First-principles data

Task: estimate the PBEsol on r2SCAN geometries result for one impact of a neutral 50 eV Ar atom on bare Si(111), with adatoms and rest atoms (2×2) (normal incidence, impact parameter 1.28 Å to Si (1.3 Å below the top) and 1.35 Å to another Si (1.8 Å below the top), slab at 0 K, at the instant of peak force on the projectile) (remark: not checked against measurements; one trajectory, not a mean).
Answer: potential energy relative to the slab at rest and the projectile at infinity 14.07 eV

Task: estimate the RPBE on r2SCAN geometries result for one impact of a neutral 50 eV Ar atom on α-phase Al₂O₃(0001), bare (incident along the normal, aimed at a point 0.1 Å from the highest Al atom, on a line that passes 0.10 Å from Al at the top and 1.61 Å from O 0.1 Å below the top, slab at 0 K, at the moment of the greatest force on the projectile) (remark: not checked against measurements; one trajectory, not a mean).
Answer: potential energy relative to the slab at rest and the projectile at infinity 24.52 eV

Q: What does DFT (r2SCAN) give for one impact of a neutral 25 eV Ar atom on α-cristobalite SiO2(101) with 4.9 single silanols per nm², after adding 2.5 HF per nm² (incident along the normal, aimed at a point 0.1 Å from the highest Si atom, on a line that passes 0.65 Å from F 0.4 Å above the top and 0.10 Å from Si 1.1 Å below the top, slab at 0 K, at the moment of the greatest force on the projectile) (remark: not checked against measurements; one trajectory, not a mean)?
A: The potential energy relative to the slab at rest and the projectile at infinity is 8.17 eV.

Task: estimate the PBEsol on r2SCAN geometries result for one impact of a neutral 25 eV Kr atom on bare Cu(111) (incident along the normal, on a line that passes 0.71 Å from Cu at the top and 1.90 Å from Cu at the top, slab at 0 K, at the moment of the greatest force on the projectile) (remark: not checked against measurements; one trajectory, not a mean).
Answer: potential energy relative to the slab at rest and the projectile at infinity 10.46 eV

Task: estimate the r2SCAN+rVV10 on r2SCAN geometries result for one impact of a neutral 5 eV O atom on a-Si₃N₄ with F and NH after structural rearrangement (incident along the surface normal, on a trajectory passing 1.77 Å from the H atom 0.7 Å above the top and 1.30 Å from the N atom at the top, substrate at 0 K, at the moment of maximum force on the projectile) (remark: not checked against measurements; one trajectory, not a mean; a learned potential made the glass).
Answer: potential energy relative to the slab at rest and the projectile at infinity 1.26 eV

Task: estimate the RPBE on r2SCAN geometries result for one impact of a neutral 25 eV Ne atom on fluorinated monoclinic HfO2(-111), with 18.3 F per nm² (incident along the normal, on a line that passes 1.14 Å from F 1.0 Å above the top and 1.30 Å from Hf 0.5 Å below the top, slab at 0 K, at the moment of the greatest force on the projectile) (remark: not checked against measurements; one trajectory, not a mean).
Answer: potential energy relative to the slab at rest and the projectile at infinity 6.13 eV